Simulation summary

- NaIn5S8 (R-3m), (01-12) surface: r²SCAN+rVV10 surface energy per unit area 0.53 J m-2